DFT results

| compound | space group | system | measured | theory | m_e* [m_e] |
|---|---|---|---|---|---|
| wurtzite cadmium(II) telluride | No. 186 | +3.6% [11-20]/[1-100] shear strain | unstrained CdTe (F-43m): electron mass 0.1 m_e (298 K) | rSCAN | 0.09 |
| Ba3Nb2O8 | R-3m | on the lattice of Sr3Nb2O8 | - | DFT-r2SCAN | 1.08 |
| monoclinic C5FeO5 | No. 15 | -2% equibiaxial strain in (001) | - | HSE06+D3 | 3.59 |
| monoclinic ordered Sr0.5Ba0.5O2 | No. 12 | - | - | DFT-r2SCAN | 0.58 |
| Ag3Cu3P2S8 | P1 | - | - | DFT-PBEsol | 0.20 |
| rhombohedral BeCd6Se7 | No. 146 | - | - | optPBE-vdW | 0.07 |
| trigonal ordered Sc0.125Al0.75Ga0.125N | No. 156 | - | - | DFT-PBEsol | 1.00 |
| GeH3BrClF | Pnma | - | - | r²SCAN+rVV10 | 2.52 |
| rhombohedral GeBr3 | No. 148 | constrained to the GeI3 lattice | - | mTASK | 4.51 |
| rhombohedral Ge4SO7 | No. 146 | - | - | DFT-PBEsol | 0.38 |
| Tl3WO3F3 | R3 | at 8 GPa | - | AM05 | 0.64 |
| C14H14N4O6 | P-1 | at 4.5 GPa | - | rVV10 | 2.88 |